Simulation summary

| crystal | symmetry | method | remark | result |
|---|---|---|---|---|
| Zr6OS | R-3, No. 148 | DFT (r2SCAN) | - | interband imaginary permittivity ε″ at 3 eV 15; interband imaginary permittivity ε″ at 5 eV 7.4 |
| SrTaO3 | Imma, No. 74 | DFT (r2SCAN) | - | g(EF) 0.22 per eV per atom |
| YScHf2N4 | Imma, No. 74 | DFT (r2SCAN) | - | volume-normalised absorption cross-section of a small spherical particle in water over 400–700 nm 45 μm²/μm³; volume-normalised absorption cross-section of a small spherical particle in water over 700–1350 nm 2.4 μm²/μm³ |
| Co3OF5 | P-1, No. 2 | r²SCAN+U shifted to the HSE06 gap | - | static index of refraction (electronic only) 1.83; optical dielectric constant 3.33; real refractive index (589 nm) 1.97; long-wavelength refractive-index anisotropy 0.485; birefringence value (Δn) at λ = 589 nm 0.745; direct optical absorption onset E_onset at 1 μm⁻¹ 2.71 eV |
| KFe2O4(O2) | P-1, No. 2 | r²SCAN+U | - | ΔE to next VB (same spin) 0.00 eV |
| RhGeS3 | P2_1/m, No. 11 | r²SCAN+rVV10 | - | volume-normalised absorption cross-section of a small spherical particle in water over 400–700 nm 12 μm²/μm³; volume-normalised absorption cross-section of a small spherical particle in water over 700–1350 nm 3.0 μm²/μm³ |
| ErNi3Al9 | R32, No. 155 | DFT (r2SCAN) | metallic, and in good metals electrons carry most of the heat | B/G 1.33; longitudinal sound velocity 6.98 km s⁻¹; shear wave velocity 4.28 km s⁻¹; average sound speed v_avg 4.72 km s⁻¹; Debye temperature 560 K; amorphous limit of the lattice thermal conductivity 1.4 W/mK |
| Ba2Sn2As2P | C2/m, No. 12 | r²SCAN+rVV10 | - | volume-normalised absorption cross-section of a small spherical particle in water over 400–700 nm 8.9 μm²/μm³; volume-normalised absorption cross-section of a small spherical particle in water over 700–1350 nm 3.7 μm²/μm³ |
| C13H16N4OS | P-1, No. 2 | r²SCAN+SOC | - | spin splitting ΔEVB 0.00 meV; α (VB spin splitting) 0.00 eV Å; energy separation of the spin-split conduction bands 0.00 meV; CB spin-splitting coefficient α 0.00 eV Å |
| AlCr2VO6 | R3 | r²SCAN+U | - | ab-plane effective electron mass 8.7 m_e |
| Sc6PtSb2 | P-62m, No. 189 | DFT (r2SCAN) | metallic, and in good metals electrons carry most of the heat | B/G 1.86; longitudinal sound velocity 4.94 km s⁻¹; shear wave velocity 2.77 km s⁻¹; average sound speed v_avg 3.08 km s⁻¹; Debye temperature 324 K; amorphous limit of the lattice thermal conductivity 0.73 W/mK |
| C5H11N13O7 | P-1, No. 2 | r²SCAN+rVV10 | - | energy above hull (E_hull) 401 meV/atom; cohesion energy 4.30 eV/atom; density 1.91 g/cm3 |